crystal & space group & theory & result \\
\hline
Al2 As4 In3 N1 & R3m, no. 160 & PET-OMAD-S (machine-learned potential) & shear modulus (Hill average) 28.64 GPa; Young's modulus (Hill average) 75.13 GPa; elastic constant C11 107.7 GPa; elastic constant C12 47.09 GPa; elastic constant C13 38.63 GPa; elastic constant C33 135.7 GPa \\
K2MgZnF6 & Fm-3m & PET-MAD-S 1.6 (machine-learned potential) & shear modulus (Hill average) 45.47 GPa; Young's modulus (Hill average) 115.1 GPa; highest zone-centre vibration of the computed cell 535.4 cm⁻¹; energy of mixing from KZnF3 and KMgF3 in the Pm-3m structure 1.347 meV/atom; Poisson's ratio (Hill average) 0.266; longitudinal speed of sound in a polycrystal 6.264 km/s \\
F4 Rb2 S2 Te1 & C2/m, no. 12 & PBEsol & shear modulus (Hill average) 4.25 GPa; Young's modulus (Hill average) 11.15 GPa; highest zone-centre vibration of the computed cell 461.6 cm⁻¹; Poisson's ratio (Hill average) 0.311; longitudinal speed of sound in a polycrystal 2.092 km/s; transverse speed of sound in a polycrystal 1.095 km/s \\
In1 N1 Zr3 & Pm-3m, no. 221 & PBEsol & shear modulus (Hill average) 8.41 GPa; Young's modulus (Hill average) 24.76 GPa; elastic constant C11 152.8 GPa; elastic constant C12 149.7 GPa; elastic constant C44 21.07 GPa; Poisson's ratio (Hill average) 0.473 \\
Sn3Pb3S2Se4 & C2 & PBEsol & shear modulus (Hill average) 30.73 GPa; Young's modulus (Hill average) 78.00 GPa; highest zone-centre vibration of the computed cell 199.9 cm⁻¹; Poisson's ratio (Hill average) 0.269; longitudinal speed of sound in a polycrystal 3.694 km/s; transverse speed of sound in a polycrystal 2.077 km/s \\
Ge1 In2 La3 & P-3m1, no. 164 & MACE-MPA-0 (machine-learned potential) & shear modulus (Hill average) 13.94 GPa; Young's modulus (Hill average) 38.42 GPa; elastic constant C11 73.88 GPa; elastic constant C12 51.26 GPa; elastic constant C13 31.34 GPa; elastic constant C33 95.16 GPa \\
Cl6 Hg1 Pd1 Tl2 & C2/m, no. 12 & PBEsol & shear modulus (Hill average) 5.70 GPa; Young's modulus (Hill average) 15.11 GPa; Poisson's ratio (Hill average) 0.325; longitudinal speed of sound in a polycrystal 1.993 km/s; transverse speed of sound in a polycrystal 1.014 km/s \\
Ge1 Hf2 O8 Sn1 & I-4m2, no. 119 & MACE-MPA-0+D3(BJ) (machine-learned potential) & shear modulus (Hill average) 57.48 GPa; Young's modulus (Hill average) 157.4 GPa; highest zone-centre vibration of the computed cell 863.5 cm⁻¹; energy of mixing from HfGeO4 and HfSnO4 in the I41/amd structure 9.681 meV/atom; Poisson's ratio (Hill average) 0.369; longitudinal speed of sound in a polycrystal 6.082 km/s \\